Simulation summary

Calculations on Sr5Mg2Sb5F (Cmcm, orthorhombic) with r2SCAN+rVV10 yield a DOS(E_F) (with SOC) of 0.06 per eV per atom.
Calculations on Pt4SiB (C2/m) with r²SCAN yield a DOS(E_F) (with SOC) of 0.13 per eV per atom and an E_coh with spin-orbit coupling of 5.71 eV atom⁻¹.
With r²SCAN, we obtain for FeRh4IrPt2 (P2/m, monoclinic) a DOS(E_F) (with SOC) of 0.98 per eV per atom and an E_coh with spin-orbit coupling of 5.37 eV atom⁻¹.
Calculations on ZrTl (P4/mmm, tetragonal) with r²SCAN yield a DOS(E_F) (with SOC) of 0.59 per eV per atom.
With r²SCAN, we obtain for MnPtSi (P-6m2, hexagonal) a DOS(E_F) (with SOC) of 0.32 per eV per atom and an E_coh with spin-orbit coupling of 4.92 eV atom⁻¹.
Calculations on Sc2Hf (Cm, monoclinic) with r²SCAN yield a DOS(E_F) (with SOC) of 0.83 per eV per atom and an E_coh with spin-orbit coupling of 4.64 eV atom⁻¹.
With r²SCAN, we obtain for RuPtAl2 (Fm-3m) a DOS(E_F) (with SOC) of 0.26 per eV per atom and an E_coh with spin-orbit coupling of 5.57 eV atom⁻¹.
With r²SCAN, we obtain for Zr2Pd3Au4 (C2/m) a DOS(E_F) (with SOC) of 0.34 per eV per atom.
Calculations on Ba4BiP (P4/mmm, tetragonal) with r2SCAN+rVV10 yield a DOS(E_F) (with SOC) of 0.49 per eV per atom.
Calculations on Ta6NbPt (Amm2, orthorhombic) with r²SCAN yield a DOS(E_F) (with SOC) of 0.82 per eV per atom and an E_coh with spin-orbit coupling of 7.27 eV atom⁻¹.
Calculations on Sc4PtZn3 (Pmmm, orthorhombic) with r²SCAN yield a DOS(E_F) (with SOC) of 0.57 per eV per atom and an E_coh with spin-orbit coupling of 3.85 eV atom⁻¹.
Calculations on Sr2Pd6BiSb (C2/m, monoclinic) with r²SCAN yield a DOS(E_F) (with SOC) of 0.41 per eV per atom.
Calculations on FeNiSn4 (P4/mcc, tetragonal) with r²SCAN yield a DOS(E_F) (with SOC) of 0.31 per eV per atom.
Calculations on Sr2HfNbO6 (C2/m, monoclinic) with r²SCAN yield a DOS(E_F) (with SOC) of 0.27 per eV per atom.
Calculations on CaAg3Sb2 (Immm) with r²SCAN yield a DOS(E_F) (with SOC) of 0.15 per eV per atom.
Calculations on TiW (Amm2) with r²SCAN yield a DOS(E_F) (with SOC) of 0.96 per eV per atom and an E_coh with spin-orbit coupling of 6.12 eV atom⁻¹.